DFT results

MACE-MPA-0+D3(BJ) (machine-learned potential) run on gallium(II) selenide, Zn-on-Ga substitution in a sheet, 1 of 18 replaced finished: substitution energy = 0.39 eV
PET-OMat-S (machine-learned potential) run on Ni3CoB2(110) surface [Fmm2], d_slab = 3.6 Å finished: surface energy = 2.25 J/m2